vdW-DF3-opt1 run on hexagonal HfZrPd4In2 (P-6m2), neutral v_Pd (next to 3 Hf, 3 In, 4 Pd and 1 Zr), 32-atom host supercell finished: DOS within ~0.4 eV of EF = 0.555 states/eV per atom
r²SCAN run on orthorhombic Ta3B4 (Immm), Y_Ta (7-fold site), 1/15 substitution finished: cell parameter a = 3.140 Å, cell parameter along the b axis = 3.316 Å, cell length c = 14.13 Å, average nearest-neighbor distance at the 7-coordinate dopant site = 2.483 Å, ΔV/V (per-atom volumes) = 1.969 %
HSE run on Fr2MgF4 (I4/mmm), (100) surface, 8.4 Å film finished: computed bandgap energy = 6.18 eV
HSE run on hexagonal La3CdAlS7 (P6_3), neutral v_S (site 2 of 3), 24-atom simulation cell, with respect to the elemental phases (remark: doubtful: it includes the strain energy of another functional's geometry) finished: formation energy E_f = 2.89 eV
HSE run on hexagonal La5Sn3Cl (P6_3/mcm) finished: DOS within ~0.4 eV of EF = 0.622 states/eV per atom
MS1 run on orthorhombic SrCaMg4Ag2 (Pmm2) (remark: doubtful: it includes the strain energy of another functional's geometry) finished: formation enthalpy = -0.20 eV per atom
LDA run on rhombohedral K4CdBr6 (R-3c), neutral Cu_i, 44-atom host supercell (remark: doubtful: the moment doesn't fit the electron count, so bands are partly filled on this k-mesh) finished: total magnetic moment per cell = 0.750 μB, maximum site-projected spin moment = 0.329 μB
r2SCAN-L run on monoclinic GaAlPSb (Pm), Zn_Al (site 1 of 3), 1/12 substitution finished: computed energy gap between occupied and unoccupied states = 0.000 eV